DFT results

| crystal | case | method | shortest Ge-N distance to the leaving ligand in the reactant [Å] | longest Ge-N distance to the leaving ligand in the reactant [Å] | total Wiberg-Mayer bond order to the leaving ligand | relaxed force constant of the bond that breaks [N/m] | Bader charge on the leaving ligand in the reactant [e] | electronic dissociation energy to unrelaxed fragments [kJ/mol] |
|---|---|---|---|---|---|---|---|---|
| gas-phase reaction GeMe3(Me-amd) → GeMe3 + Me-amd | Me-amd: N,N'-dimethylacetamidinato | PBE0-D3(BJ) | 1.885 | 2.808 | 0.80 | 282 | -0.60 | 358 |